Calculated properties

Compound, Symmetry, Case, Functional, Remark, Result
Sc5Ru4Pt, P4/mmm, -, DFT (LDA), -, average DOS within approximately ±0.2 eV of the Fermi level 0.671 states/eV per atom
Sn2NbS6, No. 148, "freestanding sheet, number of layers: 2", rMGGAC, -, average DOS within approximately ±0.2 eV of the Fermi level 0.228 states/eV per atom
HfZrMo, I4mm, "(100) surface, 6.7 Å film", HSEsol, -, average DOS within approximately ±0.2 eV of the Fermi level 0.928 states/eV per atom
RuCo4Ni, Amm2, "(110) surface, 5.3 Å film", hybrid DFT (HSE06), -, average DOS within approximately ±0.2 eV of the Fermi level 0.228 states/eV per atom; spin polarisation in the vicinity of the Fermi level -16.67 %; largest atomic spin magnetic moment 2.280 μ_B
Al2Ru3Ti, No. 123, -, DFT (PBEsol), -, average DOS within approximately ±0.2 eV of the Fermi level 0.660 states/eV per atom; Voigt–Reuss–Hill shear modulus 109.1 GPa; isotropic Young's modulus in the Voigt–Reuss–Hill (VRH) scheme 281.6 GPa; stiffness matrix element C11 373.7 GPa; stiffness matrix element C12 144.7 GPa; stiffness matrix element C13 152.4 GPa
BaCo6As4, I4/mmm, "(101) surface, 11.2 Å film", DFT (PBEsol), -, average DOS within approximately ±0.2 eV of the Fermi level 0.815 states/eV per atom; spin polarisation in the vicinity of the Fermi level -21.11 %; largest atomic spin magnetic moment 0.769 μ_B
Pt3Mo(100) surface, No. 139, 3.9 Å thin film, mBEEF, -, average DOS within approximately ±0.2 eV of the Fermi level 0.979 states/eV per atom
VIrGa, P-62m, "(10-10) surface, 6.2 Å film", HISS, "doubtful: the cells may be in different spin or electronic states, so their differences needn't come from the stated change", average DOS within approximately ±0.2 eV of the Fermi level 0.358 states/eV per atom
RuB2, -, "slab cut parallel to the (110) plane, thickness ≈ 7 Å, C substituted for the outermost B", DFT (LDA), -, average DOS within approximately ±0.2 eV of the Fermi level 0.355 states/eV per atom
TiNbRu3Al, Amm2, "(010) surface, 8.6 Å film", vdW-DF-cx, -, average DOS within approximately ±0.2 eV of the Fermi level 0.716 states/eV per atom
Ni2Pt5Co2Fe(110) surface, No. 10, 6.9 Å thin film, DFT (PBEsol), -, average DOS within approximately ±0.2 eV of the Fermi level 1.321 states/eV per atom; spin polarisation in the vicinity of the Fermi level -54.56 %; largest atomic spin magnetic moment 3.107 μ_B
PtIr2Ti3, No. 123, -, r2SCAN+SOC, -, average DOS within approximately ±0.2 eV of the Fermi level 0.949 states/eV per atom
TiAu2Al, Fm-3m, "(110) surface, 11.3 Å film", DFT (PBEsol), -, average DOS within approximately ±0.2 eV of the Fermi level 0.774 states/eV per atom
Cr2V3(001) surface, No. 139, 7.3 Å thin film, DFT (r2SCAN), -, average DOS within approximately ±0.2 eV of the Fermi level 1.042 states/eV per atom
Ti3Pd2, P4/mmm, "(101) surface, 11.2 Å film", rMS-RPBEl, -, average DOS within approximately ±0.2 eV of the Fermi level 1.005 states/eV per atom; spin polarisation in the vicinity of the Fermi level 16.20 %; largest atomic spin magnetic moment 1.290 μ_B
SnGaZnSb3, No. 44, -, BEEF-vdW, -, average DOS within approximately ±0.2 eV of the Fermi level 0.043 states/eV per atom
Zn2CaSi2(100) surface, No. 139, 4.2 Å thin film, DFT (PBEsol), doubtful, average DOS within approximately ±0.2 eV of the Fermi level 0.452 states/eV per atom
Ru4NbHf5, No. 123, -, r2SCAN+rVV10, -, average DOS within approximately ±0.2 eV of the Fermi level 0.427 states/eV per atom
Ir3Si, No. 140, -, vdW-DF2, -, average DOS within approximately ±0.2 eV of the Fermi level 0.579 states/eV per atom
Bi3Ba(111) surface, No. 221, 5.8 Å thin film, hybrid DFT (HSE06), doubtful, average DOS within approximately ±0.2 eV of the Fermi level 0.323 states/eV per atom
MnP-type NiGe(001) surface, -, 5.7 Å thin film, DFT (r2SCAN), -, average DOS within approximately ±0.2 eV of the Fermi level 0.508 states/eV per atom
ZnAgYLa(110) surface, No. 216, 15.5 Å thin film, DFT (LDA), -, average DOS within approximately ±0.2 eV of the Fermi level 1.093 states/eV per atom
HfScGe4(010) surface, No. 38, 5.7 Å thin film, hybrid DFT (HSE06), "doubtful: the cells may differ in a second way, such as a distortion that only some of them made, so their differences needn't come from the stated change", average DOS within approximately ±0.2 eV of the Fermi level 0.539 states/eV per atom
Ni3Cu2Ga, P-3m1, -, HSE12s, -, average DOS within approximately ±0.2 eV of the Fermi level 0.255 states/eV per atom
MoAl4, I4/m, -, optB88-vdW, -, average DOS within approximately ±0.2 eV of the Fermi level 0.513 states/eV per atom
SnNi, No. 194, -, r2SCAN+rVV10, -, average DOS within approximately ±0.2 eV of the Fermi level 0.487 states/eV per atom; average band velocity magnitude at E_F 7.380 10⁵ m/s
In3PtBa, No. 107, -, rev-vdW-DF2, -, average DOS within approximately ±0.2 eV of the Fermi level 0.519 states/eV per atom
Pd5NbMg4(110) surface, No. 123, 8.3 Å thin film, hybrid DFT (HSE06), -, average DOS within approximately ±0.2 eV of the Fermi level 0.422 states/eV per atom
AuRh2Y2, No. 127, -, DFT (r2SCAN), -, average DOS within approximately ±0.2 eV of the Fermi level 0.545 states/eV per atom
InHf6N, No. 148, -, optB88-vdW, -, average DOS within approximately ±0.2 eV of the Fermi level 0.806 states/eV per atom
RhRuNbSc(110) surface, No. 216, 6.7 Å thin film, r2SCAN+D3(BJ)-ATM, -, average DOS within approximately ±0.2 eV of the Fermi level 0.662 states/eV per atom
AlPt6Y2, -, "slab cut parallel to the (001) plane, ~12 Å thick, indexed on the ordered crystal's axes, outermost Pt replaced by Pd", DFT (PBEsol), -, average DOS within approximately ±0.2 eV of the Fermi level 0.387 states/eV per atom